{"compound": "tetragonal Li-Zr-In compound LiZr3In4", "space_group": "P4/mmm, tetragonal", "method": "r²SCAN", "450 nm reflectance [%]": 50, "550 nm reflectance [%]": 49, "633 nm reflectance [%]": 51, "650 nm reflectance [%]": 51}
{"compound": "Sr3Au4Al7", "space_group": "C2/m", "method": "r²SCAN", "450 nm reflectance [%]": 60, "550 nm reflectance [%]": 65, "633 nm reflectance [%]": 64, "650 nm reflectance [%]": 64}